{"formula": "rutile-type F2Zn", "xc": "PBEsol+D3", "lowest optical phonon at the zone centre (negative if imaginary) [cm⁻¹]": 31.82}
{"formula": "O6ScSr2Ta", "sg": "Pmm2", "xc": "GGA-PBE", "lowest optical phonon at the zone centre (negative if imaginary) [cm⁻¹]": -48.00, "mean electronic relative permittivity": 4.736, "long-wavelength refractive index (mean over directions)": 2.176}
{"formula": "ordered Sn0.375Si0.625", "sg": "P-43m", "case": "at the lattice parameters of Si5Ge3", "xc": "GGA-PBEsol", "lowest optical phonon at the zone centre (negative if imaginary) [cm⁻¹]": -48.34}
{"formula": "AsIn6P5", "sg": "P3m1", "xc": "GGA-PBEsol", "lowest optical phonon at the zone centre (negative if imaginary) [cm⁻¹]": 31.34}
{"formula": "MgSc2S4", "sg": "Fd-3m", "xc": "GGA-PBEsol", "lowest optical phonon at the zone centre (negative if imaginary) [cm⁻¹]": 86.62}
{"formula": "Ge2N4Si", "sg": "Cc", "case": "under uniaxial strain of -3% in the [010] direction", "xc": "GGA-PBEsol", "lowest optical phonon at the zone centre (negative if imaginary) [cm⁻¹]": 160.0, "mean electronic relative permittivity": 5.388, "long-wavelength refractive index (mean over directions)": 2.321}
{"formula": "BiGaGeSe4", "sg": "I-4m2", "xc": "PET-OMAD-S (machine-learned potential)", "lowest optical phonon at the zone centre (negative if imaginary) [cm⁻¹]": -100.2}
{"formula": "antifluorite Rb2Se", "xc": "LAK", "lowest optical phonon at the zone centre (negative if imaginary) [cm⁻¹]": 78.25}
{"formula": "ordered Sc0.5In0.5N", "sg": "P4/mmm", "case": "under uniaxial strain of +1% in the [001] direction", "xc": "SevenNet-0 (machine-learned potential)", "lowest optical phonon at the zone centre (negative if imaginary) [cm⁻¹]": 153.2}
{"formula": "2H-SnS2", "sg": "P-3m1", "case": "-1.2% uniaxial strain along [1-100]", "xc": "PBE+D3(BJ)", "lowest optical phonon at the zone centre (negative if imaginary) [cm⁻¹]": 199.5, "mean electronic relative permittivity": 8.056, "measured": "unstrained SnS2 (P-3m1): electronic permittivity 5.7 (along c, infrared reflectivity)"}
{"formula": "Zn4SSe2Te", "sg": "Amm2", "xc": "DFT-LDA", "lowest optical phonon at the zone centre (negative if imaginary) [cm⁻¹]": 46.67}
{"formula": "ordered GaTe0.5Se0.5", "sg": "R3m", "case": "ε_biax = -2.25% in the (0001) plane", "xc": "MACE-MPA-0+D3(BJ) (machine-learned potential)", "lowest optical phonon at the zone centre (negative if imaginary) [cm⁻¹]": 52.07}
{"formula": "TeZn", "sg": "P6422", "xc": "r²SCAN", "lowest optical phonon at the zone centre (negative if imaginary) [cm⁻¹]": 53.02}
{"formula": "cubic OSZr", "xc": "GGA-PBEsol", "lowest optical phonon at the zone centre (negative if imaginary) [cm⁻¹]": 138.2}
{"formula": "BaK2S2", "sg": "P-3m1", "xc": "MACE-MPA-0 (machine-learned potential)", "lowest optical phonon at the zone centre (negative if imaginary) [cm⁻¹]": 77.40}
{"formula": "NbSe2", "case": "2D form, +2.4% equibiaxial in-plane strain", "xc": "r²SCAN", "lowest optical phonon at the zone centre (negative if imaginary) [cm⁻¹]": 120.6}